compound; case; theory; remark; log10 of the equilibrium fractional coverage by the intact molecule at 250 °C, ignoring reactions
amorphous SiO2 with 4.1 OH/nm²; "trichloro(cyclopentadienyl)hafnium adsorbed on a full inhibitor layer of bis(dimethylamino)dimethylsilane (bound by SiMe2(NMe2)2 + H* → SiC4H12N* + C2H7N; 2.1 per nm²), less one molecule per cell,, supercell area 1.45 nm², p_gas = 10 Pa"; transition-state theory on HSE06-D3(BJ)//r2SCAN+rVV10; "not checked against measurements; one patch of a glass that a learned potential made; the reference layer relaxed to a lower form; the slab has a lower form; with estimated vibrations"; -6.6